Calculated properties

* the third transition state in the aqueous cleavage of the Ge-Ge bond of Ge(OH)F2-GeH3 (a cluster model of germanium) by OH⁻, 3 further explicit waters, etchant at 1 mol/L, associative path; at this point: H transfer: ωB97M-V/SMD//B3LYP-D4 IAO partial charge of the central Ge 1.85 e, IAO charge on the leaving Ge -0.13 e
* wurtzite GaN (space group P63mc), Ca on Ga's site next to Mn on Ga's site, net spin 4 μB at charge -1 and 5 μB at charge -2: DD-r2SCAN (remark: the pair isn't bound at some charges; such values missed their lab check) ΔE_rel at q = -1, initial geometry q = -2 0.70 eV, Huang–Rhys factor in charge state -1, starting from the geometry of charge state -2 13, effective phonon energy ħΩ in charge state -1, along the -1/-2 configuration coordinate 49 meV, ΔE_rel at q = -2, initial geometry q = -1 0.76 eV, Huang–Rhys factor in charge state -2, starting from the geometry of charge state -1 15, effective phonon energy ħΩ in charge state -2, along the -1/-2 configuration coordinate 47 meV
* bare, unpassivated NiSi(010) (space group No. 62, Pnma setting, b shortest), S atom (bonded to H and C, and to Ni of the surface) of intact adsorbed BuSH, at a coverage of 0.89/nm²: r2SCAN ΔSCF on r2SCAN+rVV10 geometries (remark: not checked against measurements; the thin slab distorts; the surface is metastable, as it has a lower form; at best metastable, as a reacted form is lower) core-level S 2p3/2 binding-energy shift (relative to S bonded to H and C in gaseous BuSH, after adding the adsorbate-free surface's work function) -0.65 eV, initial-state part of the S 2p3/2 shift (relative to S bonded to H and C in gaseous BuSH, after adding the adsorbate-free surface's work function) 2.01 eV, final-state (screening) part of the S 2p3/2 shift (relative to S bonded to H and C in gaseous BuSH, after adding the adsorbate-free surface's work function) -2.66 eV
* Ga2O3 (amorphous), O atom (bonded to 3 Ga; 2.49 Å from the defect) at an O vacancy with one H 2.3 Å away (charge -1; as H on metal; the missing O was bonded to 3 Ga; the metals nearest to the vacant site are Ga at 1.0 Å, Ga at 1.7 Å, Ga at 3.0 Å, Ga at 3.5 Å and Ga at 3.6 Å): LAK on r2SCAN geometries (remark: such values missed their lab check; a learned potential made the glass; metals trap two of the electrons; includes a lasting rearrangement of the glass) ¹⁷O quadrupolar coupling constant C_Q 5.78 MHz
* H-terminated InN(0001)-(2×2) with N adatoms, reaction NH2(g) + H* → NH3(g) (abstraction by a radical) at a surface N adatom, slab model with a 1.30 nm² lateral cell: rev-vdW-DF2//r2SCAN+rVV10 (remark: r2SCAN+rVV10 missed its lab check on barriers; the surface has already gained unpaired spins) activation barrier from the adsorbed state 0.47 eV, ΔE‡_overall, largest rise from any state to a subsequent one, desorption step included 1.11 eV
* (0001) face of wurtzite-structure ZnO after hydroxylation, carrying 5.6 OH bridges per nm², C atom (bonded to H, N and C; one of 2 alike) of intact adsorbed pyridine, at a coverage of 0.92/nm²: r2SCAN ΔSCF on r2SCAN+rVV10 geometries (remark: the slab has an unscreened polarization field; the slab's own field lowers the top's lines by roughly 0.2 eV against the substrate's; a bond of the surface opens; less sure, as electrons probably drifted into a level that the hole pulls down) C 1s BE (vs. E_vac of the adsorbate-free surface, one-point calibration to experiment) 289.78 eV
* *CH3OH → *CH2OH + *H on CO*-precovered Ru(0001), 9.8 CO* nm⁻², slab area 1.02 × 10⁻¹⁴ cm² per cell: rev-vdW-DF2 C-H bond length in the transition state (breaking bond) 1.53 angstrom, ν‡ (magnitude of the imaginary frequency, fixed slab) 879 cm^-1, net atomic Bader charges summed over the adsorbate in the transition state 0.04 e, ZPVE correction to the forward barrier height -0.17 eV
* 4H-SiC, complex of C-site P and a vacancy on the C sublattice (P_{C}–V_{C}), C_k–C_k site pair, M(q = +3) = 0 μ_B, M(q = +2) = 1 μ_B: HISS (remark: the pair isn't bound at some charges; such barriers missed their lab check, and real ones can be far lower) Eb (Marcus), electron capture, q = +3 1.30 eV, classical hole capture barrier at charge +2 from the configuration coordinate diagram 0.14 eV, non-radiative hole-capture barrier by Marcus theory, starting from charge state +2 0.15 eV
* hydroxylated α-Al2O3(0001) (15.3 bridging OH/nm²), C atom (in C10H14IrO4; bonded to 3 H and C; C-C 1.50 Å; one of 2 alike) of the adsorbed product of the step O-H* + Ir(acac)3 → O-Ir(acac)2* + Hacac, at a coverage of 0.73/nm²: r2SCAN+rVV10 (remark: the product may have lower forms) minimum C–H bond length 1.09 angstrom, largest bond length d(C–H) 1.10 angstrom, height relative to the topmost heavy atom of the surface before adsorption 3.3 angstrom
* PtAl2 (space group Fm-3m, cubic), N interstitial defect (N_{i}), minimum-energy position, for NH3 decomposing to dissolved N and free H2: RPBE on rescaled r2SCAN geometries (remark: not checked against measurements; the lowest interstitial has a host atom off its site, which may take a high barrier to reach; in the undisturbed crystal it would dissolve less, bind to vacancies much more strongly and perhaps move faster) energy of solution ΔE_sol (ZPE not included) 1.72 eV, dissolution energy with r2SCAN zero-point correction 1.30 eV
* α-cristobalite SiO2(101) with 4.9 single silanols per nm², band of the antisymmetric Si-O stretch of O bonded to two Si (one mode per cell) at the reacting site before the step O-SiMe3* + ZrCp(NMe2)3 → O-Zr(C5H5)(NMe2)2* + SiMe3(NMe2) (earlier: SiMe3(NMe2) binds at O-H and loses NMe2 as HNMe2), 1.6 nm² cell: rev-vdW-DF2 (remark: such values missed their lab check in r2SCAN+rVV10) wave number (harmonic) 1041 cm^-1
* the reaction HCHO* → CH2* + O* on Mo(110) precovered with 10.7 F per nm², 1.12 nm² cell: optB88-vdW//rev-vdW-DF2 (remark: the same calculation in rev-vdW-DF2 missed its lab check on clean surfaces' barriers; the layer has a lower arrangement that the search missed; the layer rearranges into a higher form than its reference, and a lower one may exist) change in transition-state energy from the clean surface, with both energies relative to the gas 0.38 eV
* Cd–S bond cleavage in Cd(OH)(H2O)2-SH (a cluster model of CdS) by HCl in aqueous solution, route starting with metal binding of the new group, in 1 M pre-associated etchant with 3 extra explicit solvent waters: LC-ωPBE-D3(BJ)/SMD//B3LYP-D4 (remark: this method missed its lab check; includes the metal's uptake of water; the metal may hold too few waters) G_rel of the reactant complex (RC) at 25 °C, with the infinitely separated reactants set to zero -68.0 kJ/mol, relative Gibbs energy of TS1 (Cd-Cl formation, 25 °C, separated reactants taken as zero) -62.3 kJ/mol, intermediate free energy referenced to the free reactants (bond not yet broken, entering group other than water bonded to the metal, 25 °C) -85.4 kJ/mol, relative free energy of TS2 at 25 °C (Cd-S cleavage, separated reactants taken as zero) -24.8 kJ/mol, free energy of the product complex with respect to the isolated reactants at 25 °C -29.9 kJ/mol
* β-Si3N4 (space group P63/m), C on Si's site next to Hf on Si's site, net spin 1 μB at charge +1 and 0 μB at charge 0, in a metastable form at charge +1: DD-r2SCAN (remark: from an extrapolated curve; such values missed their lab check) ΔE_rel at q = +1, initial geometry q = 0 0.89 eV, Huang–Rhys factor in charge state +1, starting from the geometry of charge state 0 23
* rhombohedral LaAlO3 (space group R-3c), N on O's site next to interstitial H, in its lowest form at each charge: DD-r2SCAN (remark: rough, as the host's stress is far from linear; the pair may not be bound; not checked against measurements) Ω_rel for q = -2 with EF at the valence-band maximum 9.8 Å3, relaxation volume ΔV_rel of the -2 charge state, Fermi energy at the conduction band edge 12.5 Å3, biaxial strain coefficient of the formation energy ((001) plane, tensile strain positive) in charge state -2, Fermi energy at the valence-band maximum -118 meV/%, minimum ∂E_form/∂ε over orientations, uniaxial tension along [100] with lateral relaxation, charge state -2, Fermi level at Ev -118 meV/%, maximum strain derivative of the defect formation energy over orientations, uniaxial tension along [100], charge state -2, Fermi level at the VBM 30 meV/%
* MgO, complex of O-site N and Mg-site Na (N_{O}–Na_{Mg}), charge -1, spin 1/2, about C4v symmetry, nucleus: N with 5 Mg at 2.10 to 2.12 Å and 1 Na at 2.21 Å, part of the defect and with the most spin: PBEsol on HSE06 geometries isotropic ¹⁴N hfcc 13.7 MHz, dipolar hyperfine coupling T of ¹⁴N (A∥ = A_iso + 2T) 34.1 MHz, ¹⁴N quadrupole coupling constant e²qQ/h 6.15 MHz, Voronoi spin population of the atom 0.749 electrons
* bare tetragonal SrTiO3(001), TiO2-ended, ordered monolayer of the carboxylic acid C19H38O2 (R-COOH → RCOO* + H*, R = octadecyl, H* on a surface anion), 3.3 molecules per nm², 1 per cell: r2SCAN+rVV10 on rev-vdW-DF2 geometries (remark: not checked against measurements) monolayer formation energy per molecule from the uncoated substrate and the vapor (negative values favorable) -3.89 eV
* CdTe (F-43m) with Br on 6.25% of the Te sites (9.0×10²⁰ cm⁻³), periodic array of neutral dopants, at the undoped r2SCAN+rVV10 lattice, no spin-orbit coupling: HSE06 on r2SCAN geometries (remark: this method missed its lab check; the sampled k-points may miss some valleys) optical gap widening in a charged cell of the undoped host with as many extra electrons and a uniform positive background 1.288 eV, electron optical effective mass (undoped host, same electron concentration, jellium background) 0.354 m₀, Drude plasma frequency of the pristine host with the same electron concentration and a uniform compensating background 1.88 eV
* Ir(111) with 0.25 ML of O in fcc hollows, (2×2), band of the C-C stretch of CH bonded to two C and Ru (the lower in wavenumber of 2 such; 2 modes per cell) at the reacting site after the step RuCp2 → C10H9Ru* + H* (RuCp2 dissociates at a C-H bond of a ring), computational cell 1.0 nm² in area: rev-vdW-DF2 (remark: the product may have lower forms) average length of the bonds undergoing the stretching vibration 1.435 angstrom
* GaAl7N8 (space group Cm, monoclinic), Al-site Er (Er_{Al}), ordered alloy, Wyckoff position 2a, coordinated by 4 N at an average distance of 1.90 Å: DD-RSH-CAM 300 K emission peak width (FWHM) for capture of a CBM electron by the +1 charge state 0.58 eV
* amorphous In-Ga-Zn oxide (In:Ga:Zn = 3:1:2), H atom (neighbours Zn at 1.64 Å (which has 3 O), Zn at 1.90 Å (4 O); nearest O at 2.78 and 2.83 Å; H at 1.88 Å) at two interstitial H from a split H2 (charge 0; as one H on metal and a hydroxyl; the metals nearest to either H are Zn at 1.6 Å, Zn at 1.9 Å, Ga at 2.3 Å, Zn at 2.5 Å and In at 2.7 Å): LAK on r2SCAN geometries (remark: such values missed their lab check, which had only other elements; a learned potential made the glass; includes a lasting rearrangement of the glass) ²H NMR quadrupolar coupling parameter C_Q 0.052 MHz, quadrupole asymmetry parameter η 0.47
* gas-phase ion-pair formation e⁻ + PCl2(hmds) → PCl2⁻ + hmds⁺ (rearranged) + e⁻, hmds: bis(trimethylsilyl)amido: r2SCAN-D4//ωB97X-D3(BJ) (remark: not checked against measurements) thermodynamic threshold energy at 0 K 7.69 eV
* H interstitial near the amorphous HfO2/monolayer MoS2 interface, 0.4 Å from interface 2 on the monolayer MoS2 side, q = +1: bonded to 1 O, q = -1: bonded to 1 Hf: HISS (remark: one site in one model; shallow levels aren't counted) charge state stable throughout the bandgap of single-layer MoS2 1 e
* zinc-blende ZnS, vacancy on the S sublattice (V_{S}), total magnetization (μB): 1 for q = -1, 0 for q = -2: DD-r2SCAN (remark: such values missed their lab check) luminescence band width at 0 K for capture of a hole by the defect with charge -2 0.26 eV